At the detailed balance with unit sticking on r2SCAN+rVV10//rev-vdW-DF2 level, HBr surface species on an MoSi₂(112) slab (tetragonal, Si-terminated) (remark: the same calculation in rev-vdW-DF2 missed its lab check on binding energies) shows a log10 k_des(200 °C) in s⁻¹ of 11.3, a log10 k_des(300 °C) in s⁻¹ of 11.7 and a log10 k_des(400 °C) in s⁻¹ of 12.0.
At the detailed balance with unit sticking on r2SCAN+rVV10//rev-vdW-DF2 level, the BH₂I adsorbate on Mo(321) (remark: the same calculation in rev-vdW-DF2 missed its lab check on binding energies) shows a log10 k_des(200 °C) in s⁻¹ of -21.5, a log10 k_des(300 °C) in s⁻¹ of -14.8 and a log10 k_des(400 °C) in s⁻¹ of -10.2.
According to detailed balance with unit sticking on r2SCAN+rVV10//rev-vdW-DF2, AlCl₃ adsorbed on the (100) facet of RuAl with Al as the terminating layer (remark: the same calculation in rev-vdW-DF2 missed its lab check on binding energies) has a log10 k_des(200 °C) in s⁻¹ of -10.5, a log10 k_des(300 °C) in s⁻¹ of -5.8 and a log10 k_des(400 °C) in s⁻¹ of -2.5.
At the detailed balance with unit sticking on RPBE//rev-vdW-DF2 level, SiClI₃ adsorbed on the (110) facet of Mo₃Si with Si as the terminating layer (remark: the same calculation in rev-vdW-DF2 missed its lab check on binding energies; some starts fell apart, so it may be short-lived) shows a log10 k_des(200 °C) in s⁻¹ of 9.3, a log10 k_des(300 °C) in s⁻¹ of 10.7 and a log10 k_des(400 °C) in s⁻¹ of 11.6.
At the detailed balance with unit sticking on r2SCAN+rVV10//rev-vdW-DF2 level, SiH2F2 adsorbed on Si-terminated PtSi(011) (axes b < a < c) (remark: the same calculation in rev-vdW-DF2 missed its lab check on binding energies) shows a log10 k_des(200 °C) in s⁻¹ of 12.6, a log10 k_des(300 °C) in s⁻¹ of 12.9 and a log10 k_des(400 °C) in s⁻¹ of 13.1.
At the detailed balance with unit sticking on optB88-vdW//rev-vdW-DF2 level, Al(CH₃)₂Br adsorbed on the (110) facet of Al₃Ti with Al as the terminating layer (remark: the same calculation in rev-vdW-DF2 missed its lab check on binding energies; an adsorbate has partly split; some starts fell apart, so it may be short-lived) shows a log10 k_des(200 °C) in s⁻¹ of 5.7, a log10 k_des(300 °C) in s⁻¹ of 7.7 and a log10 k_des(400 °C) in s⁻¹ of 9.1.
According to detailed balance with unit sticking on optB88-vdW//rev-vdW-DF2, TaI5 adsorbed on Si-terminated TaSi2(10-12) (remark: the same calculation in rev-vdW-DF2 missed its lab check on binding energies; some starts fell apart, so it may be short-lived) has a log10 k_des(200 °C) in s⁻¹ of -8.8, a log10 k_des(300 °C) in s⁻¹ of -4.1 and a log10 k_des(400 °C) in s⁻¹ of -0.9.
At the detailed balance with unit sticking on r2SCAN+rVV10//rev-vdW-DF2 level, atomic Cl adsorbed on Si-terminated C54-TiSi2(111) (remark: the same calculation in rev-vdW-DF2 missed its lab check on binding energies) shows a log10 k_des(200 °C) in s⁻¹ of -20.8, a log10 k_des(300 °C) in s⁻¹ of -14.7 and a log10 k_des(400 °C) in s⁻¹ of -10.4.
According to detailed balance with unit sticking on RPBE//rev-vdW-DF2, atomic F adsorbed on Si-terminated MnP-type RhSi(011) (axes b < a < c) (remark: the same calculation in rev-vdW-DF2 missed its lab check on binding energies) has a log10 k_des(200 °C) in s⁻¹ of -39.0, a log10 k_des(300 °C) in s⁻¹ of -29.7 and a log10 k_des(400 °C) in s⁻¹ of -23.1.
At the detailed balance with unit sticking on r2SCAN+rVV10//rev-vdW-DF2 level, CH₃CH(CH₃)OH adsorbed on the N/Ti termination of TiN(100) (remark: the same calculation in rev-vdW-DF2 missed its lab check on binding energies) shows a log10 k_des(200 °C) in s⁻¹ of 7.4, a log10 k_des(300 °C) in s⁻¹ of 9.0 and a log10 k_des(400 °C) in s⁻¹ of 10.0.
According to detailed balance with unit sticking on r2SCAN+rVV10//rev-vdW-DF2, adsorbed cyclo-C(CHCH₃)CHCHCHCH on the (111) surface of rhodium (remark: the same calculation in rev-vdW-DF2 missed its lab check on binding energies; the slab's lower magnetic state isn't used) has a log10 k_des(200 °C) in s⁻¹ of -24.9, a log10 k_des(300 °C) in s⁻¹ of -17.2 and a log10 k_des(400 °C) in s⁻¹ of -11.8.
According to detailed balance with unit sticking on rev-vdW-DF2, Al(iPr-amd)I2 adsorbed on Al-terminated θ-CuAl2(001) (iPr-amd: N,N'-diisopropylacetamidinate) (remark: this method missed its lab check on binding energies; some starts fell apart, so it may be short-lived) has a log10 k_des(200 °C) in s⁻¹ of 7.1, a log10 k_des(300 °C) in s⁻¹ of 9.6 and a log10 k_des(400 °C) in s⁻¹ of 11.3.
According to detailed balance with unit sticking on r2SCAN+rVV10//rev-vdW-DF2, CH3NH2 adsorbed on Hf/N-terminated HfN(100) (remark: the same calculation in rev-vdW-DF2 missed its lab check on binding energies; the program warned about an electronic state) has a log10 k_des(200 °C) in s⁻¹ of 3.0, a log10 k_des(300 °C) in s⁻¹ of 5.3 and a log10 k_des(400 °C) in s⁻¹ of 6.8.
According to detailed balance with unit sticking on rev-vdW-DF2, WCl₃ surface species on an WSi₂(112) slab (tetragonal, Si-terminated) (remark: this method missed its lab check on binding energies) has a log10 k_des(200 °C) in s⁻¹ of -37.6, a log10 k_des(300 °C) in s⁻¹ of -27.9 and a log10 k_des(400 °C) in s⁻¹ of -21.2.
According to detailed balance with unit sticking on rev-vdW-DF2, adsorbed cyclo-C(CH₂CH₃)CH₂CH₂CH₂CH on the (211) surface of iridium (remark: this method missed its lab check on binding energies) has a log10 k_des(200 °C) in s⁻¹ of -6.9, a log10 k_des(300 °C) in s⁻¹ of -2.5 and a log10 k_des(400 °C) in s⁻¹ of 0.5.
At the detailed balance with unit sticking on rev-vdW-DF2 level, HBr adsorbed on the (101̄2) facet of NbSi₂ with Si as the terminating layer (remark: this method missed its lab check on binding energies) shows a log10 k_des(200 °C) in s⁻¹ of 11.9, a log10 k_des(300 °C) in s⁻¹ of 12.3 and a log10 k_des(400 °C) in s⁻¹ of 12.5.
According to detailed balance with unit sticking on optB88-vdW//rev-vdW-DF2, single-atom F adsorbate on the Ru(0001) facet (remark: the same calculation in rev-vdW-DF2 missed its lab check on binding energies) has a log10 k_des(200 °C) in s⁻¹ of -30.5, a log10 k_des(300 °C) in s⁻¹ of -22.7 and a log10 k_des(400 °C) in s⁻¹ of -17.2.
According to detailed balance with unit sticking on optB88-vdW//rev-vdW-DF2, SiI3N(C(CH3)(NCH(CH3)2))(CH(CH3)2) adsorbed on Co/Si-terminated CoSi2(110) (remark: the same calculation in rev-vdW-DF2 missed its lab check on binding energies; a lower, chelated state may have been missed) has a log10 k_des(200 °C) in s⁻¹ of 7.8, a log10 k_des(300 °C) in s⁻¹ of 9.7 and a log10 k_des(400 °C) in s⁻¹ of 11.0.
At the detailed balance with unit sticking on optB88-vdW//rev-vdW-DF2 level, the CH₂C(OH)CHCO adsorbate on Pt(111) (remark: the same calculation in rev-vdW-DF2 missed its lab check on binding energies) shows a log10 k_des(200 °C) in s⁻¹ of -9.9, a log10 k_des(300 °C) in s⁻¹ of -4.8 and a log10 k_des(400 °C) in s⁻¹ of -1.2.
At the detailed balance with unit sticking on r2SCAN+rVV10//rev-vdW-DF2 level, Al(N(CH3)2)Br2 adsorbed on Al-terminated γ-TiAl(110) (remark: the same calculation in rev-vdW-DF2 missed its lab check on binding energies; the slab's lower magnetic state isn't used) shows a log10 k_des(200 °C) in s⁻¹ of -9.3, a log10 k_des(300 °C) in s⁻¹ of -4.5 and a log10 k_des(400 °C) in s⁻¹ of -1.2.
At the detailed balance with unit sticking on rev-vdW-DF2 level, CH₃CH(CH₃)NCCHNC(CH₃)CH₃ adsorbed on the Co/Si termination of CoSi(100) (remark: this method missed its lab check on binding energies) shows a log10 k_des(200 °C) in s⁻¹ of -16.4, a log10 k_des(300 °C) in s⁻¹ of -9.8 and a log10 k_des(400 °C) in s⁻¹ of -5.2.
At the detailed balance with unit sticking on optB88-vdW//rev-vdW-DF2 level, CH3 adsorbed on Al/Ir-terminated IrAl(110) (remark: the same calculation in rev-vdW-DF2 missed its lab check on binding energies) shows a log10 k_des(200 °C) in s⁻¹ of -4.3, a log10 k_des(300 °C) in s⁻¹ of -0.9 and a log10 k_des(400 °C) in s⁻¹ of 1.5.
According to detailed balance with unit sticking on optB88-vdW//rev-vdW-DF2, MoO₂I₂ adsorbed on the (110) facet of Mo₅Si₃ with Si as the terminating layer (remark: the same calculation in rev-vdW-DF2 missed its lab check on binding energies) has a log10 k_des(200 °C) in s⁻¹ of -16.5, a log10 k_des(300 °C) in s⁻¹ of -10.4 and a log10 k_des(400 °C) in s⁻¹ of -6.1.
At the detailed balance with unit sticking on rev-vdW-DF2 level, Ni(iPr-amd)2 adsorbed on Al/Ni-terminated NiAl(110) (iPr-amd: N,N'-diisopropylacetamidinate) (remark: this method missed its lab check on binding energies) shows a log10 k_des(200 °C) in s⁻¹ of -0.2, a log10 k_des(300 °C) in s⁻¹ of 3.6 and a log10 k_des(400 °C) in s⁻¹ of 6.2.
According to detailed balance with unit sticking on RPBE//rev-vdW-DF2, Ni(CH2CHCH2)Cp adsorbed on Ni-terminated δ-Ni2Si(100) (axes b < a < c) (remark: the same calculation in rev-vdW-DF2 missed its lab check on binding energies) has a log10 k_des(200 °C) in s⁻¹ of 5.2, a log10 k_des(300 °C) in s⁻¹ of 7.6 and a log10 k_des(400 °C) in s⁻¹ of 9.2.
According to detailed balance with unit sticking on r2SCAN+rVV10//rev-vdW-DF2, Hdmap adsorbed on Cu(111) (Hdmap: 1-dimethylamino-2-propanol) (remark: the same calculation in rev-vdW-DF2 missed its lab check on binding energies) has a log10 k_des(200 °C) in s⁻¹ of 6.5, a log10 k_des(300 °C) in s⁻¹ of 8.4 and a log10 k_des(400 °C) in s⁻¹ of 9.6.
At the detailed balance with unit sticking on optB88-vdW//rev-vdW-DF2 level, CpH adsorbed on Ru/Si-terminated CsCl-type RuSi(110) (remark: the same calculation in rev-vdW-DF2 missed its lab check on binding energies) shows a log10 k_des(200 °C) in s⁻¹ of 5.3, a log10 k_des(300 °C) in s⁻¹ of 7.5 and a log10 k_des(400 °C) in s⁻¹ of 9.0.
At the detailed balance with unit sticking on r2SCAN+rVV10//rev-vdW-DF2 level, Co(acac)3 adsorbed on Al/Co-terminated CoAl(110) (acac: acetylacetonate) (remark: the same calculation in rev-vdW-DF2 missed its lab check on binding energies; the slab's lower magnetic state isn't used) shows a log10 k_des(200 °C) in s⁻¹ of -7.7, a log10 k_des(300 °C) in s⁻¹ of -2.3 and a log10 k_des(400 °C) in s⁻¹ of 1.3.
According to detailed balance with unit sticking on rev-vdW-DF2, SiCl₂F₂ adsorbed on the Ni/Si termination of NiSi(111) (remark: this method missed its lab check on binding energies) has a log10 k_des(200 °C) in s⁻¹ of 13.0, a log10 k_des(300 °C) in s⁻¹ of 13.5 and a log10 k_des(400 °C) in s⁻¹ of 13.7.
At the detailed balance with unit sticking on r2SCAN+rVV10//rev-vdW-DF2 level, Br* on Al-terminated Al₃Ta(110) (* = surface-bound atom) (remark: the same calculation in rev-vdW-DF2 missed its lab check on binding energies) shows a log10 k_des(200 °C) in s⁻¹ of -22.6, a log10 k_des(300 °C) in s⁻¹ of -16.3 and a log10 k_des(400 °C) in s⁻¹ of -11.8.
At the detailed balance with unit sticking on optB88-vdW//rev-vdW-DF2 level, RhCl(PF3)2 adsorbed on Al/Rh-terminated RhAl(110) (remark: the same calculation in rev-vdW-DF2 missed its lab check on binding energies; some starts fell apart, so it may be short-lived) shows a log10 k_des(200 °C) in s⁻¹ of -15.1, a log10 k_des(300 °C) in s⁻¹ of -9.4 and a log10 k_des(400 °C) in s⁻¹ of -5.5.
At the detailed balance with unit sticking on RPBE//rev-vdW-DF2 level, ScCl₃ adsorbed on the Al/Sc termination of Al₃Sc(111) (remark: the same calculation in rev-vdW-DF2 missed its lab check on binding energies) shows a log10 k_des(200 °C) in s⁻¹ of -1.0, a log10 k_des(300 °C) in s⁻¹ of 2.2 and a log10 k_des(400 °C) in s⁻¹ of 4.4.